Simulation summary

[PET-MAD-S 1.6 (machine-learned potential)] hexagonal Ru2Hf3 (P6_3/m, no. 176): incompressibility = 143 GPa